{"formula": "BaPbTi2O6", "sg": "Fm-3m", "xc": "GGA-PBEsol", "arithmetic mean of the Voigt and Reuss shear moduli [GPa]": 107.6, "Young's modulus E in the Hill approximation [GPa]": 270.4, "elastic stiffness constant C11 [GPa]": 316.4, "elastic stiffness constant C12 [GPa]": 119.9, "elastic stiffness constant C44 [GPa]": 114.3}
{"formula": "GeSSe", "sg": "P3m1", "xc": "PBE+D3(BJ)", "arithmetic mean of the Voigt and Reuss shear moduli [GPa]": 22.39, "Young's modulus E in the Hill approximation [GPa]": 56.49, "elastic stiffness constant C11 [GPa]": 127.7, "elastic stiffness constant C12 [GPa]": 42.59, "elastic stiffness constant C13 [GPa]": 16.06, "elastic stiffness constant C33 [GPa]": 33.93}
{"formula": "Mg2GeSiN4", "sg": "Pc", "xc": "PET-OMAD-S (machine-learned potential)", "arithmetic mean of the Voigt and Reuss shear moduli [GPa]": 90.57, "Young's modulus E in the Hill approximation [GPa]": 228.9}
{"formula": "ordered Si0.5Ge0.5", "sg": "Imm2", "xc": "GGA-PBEsol", "arithmetic mean of the Voigt and Reuss shear moduli [GPa]": 53.97, "Young's modulus E in the Hill approximation [GPa]": 131.7}
{"formula": "GaAlAs2", "sg": "P-4m2", "xc": "GFN1-xTB (tight binding)", "arithmetic mean of the Voigt and Reuss shear moduli [GPa]": 28.42, "Young's modulus E in the Hill approximation [GPa]": 74.01}
{"formula": "Ti4C3N", "sg": "Pm-3m", "case": "on the lattice of Hf4C3N", "xc": "PET-MAD-S 1.6 (machine-learned potential)", "arithmetic mean of the Voigt and Reuss shear moduli [GPa]": 113.5, "Young's modulus E in the Hill approximation [GPa]": 258.7, "elastic stiffness constant C11 [GPa]": 205.5, "elastic stiffness constant C12 [GPa]": 76.87, "elastic stiffness constant C44 [GPa]": 165.9, "Poisson's ratio (Voigt–Reuss–Hill average)": 0.140}
{"formula": "Zn2PBr", "sg": "P3m1", "xc": "DFT-LDA", "arithmetic mean of the Voigt and Reuss shear moduli [GPa]": 15.74, "Young's modulus E in the Hill approximation [GPa]": 42.42, "elastic stiffness constant C11 [GPa]": 100.2, "elastic stiffness constant C12 [GPa]": 57.86, "elastic stiffness constant C13 [GPa]": 16.60, "elastic stiffness constant C33 [GPa]": 63.75}
{"formula": "AlCN2", "sg": "P6_3/mmc", "xc": "PET-OMAD-S (machine-learned potential)", "arithmetic mean of the Voigt and Reuss shear moduli [GPa]": 131.2, "Young's modulus E in the Hill approximation [GPa]": 320.8, "elastic stiffness constant C11 [GPa]": 266.2, "elastic stiffness constant C12 [GPa]": 105.5, "elastic stiffness constant C13 [GPa]": 92.96, "elastic stiffness constant C33 [GPa]": 777.4}